DFT-PBEsol predicts that a neutral lanthanum vacancy defect (Vac(La)) (next to 4 Cl and 2 In) in La4InCl5 in C2/m (calculated in a cell of 30 atoms) has a near-Fermi-level density of states (DOS, window half-width ≈ 0.4 eV) of 0.524 states/eV per atom.

MACE-MPA-0 (machine-learned potential) predicts that Ag8As in I4/mmm has an isotropic shear modulus μ (Hill approximation) of 22.35 GPa, a Young's modulus (Voigt–Reuss–Hill average) of 61.46 GPa, an elastic modulus C11 of 119.8 GPa, an elastic modulus C12 of 51.43 GPa, an elastic modulus C13 of 74.15 GPa and an elastic modulus C33 of 97.95 GPa.

DFT (r2SCAN) gives a neutral nickel vacancy defect (Vac(Ni)) (12-fold site) in YNi3Zn2 in Cmmm (calculated in a cell of 36 atoms) a near-Fermi-level density of states (DOS, window half-width ≈ 0.4 eV) of 0.602 states/eV per atom.

DFT (r2SCAN) gives a (010)-oriented surface of La2PdCu in Amm2 (5.9-Å-thick slab) an average nearest-neighbor distance ⟨dNN⟩ of 2.891 angstrom, a film thickness measured between the outermost atomic centers of 3.890 angstrom and a shortest interatomic contact of 2.748 angstrom.